Crystal  Case  Method  Remark  ε(0/-1) − E_VBM, 4H-SiC [eV]
Si vacancy with added 3 H near the interface of SiO2 on the polar faces of 4H-SiC  0.7 Å deep in 4H-SiC, interface 1, Si-face (0001) 4H-SiC/SiO2  r2SCAN  one site in one model; the same calculation in HSE06 missed its lab check  1.26